At the r2SCAN+rVV10 level, acetylacetone (enol) adsorbed on β-Si3N4(10-10) with 4.5 NH2 and 4.5 NH per nm² (molecularly adsorbed at 0.76 per nm²) (remark: at best metastable, as a reacted form is lower in r2SCAN+rVV10) shows an adsorbate charge state from Bader charge analysis (net charge, electron gain negative) of -0.01 e and a vacuum level shift ΔE_vac due to adsorption of 0.24 eV.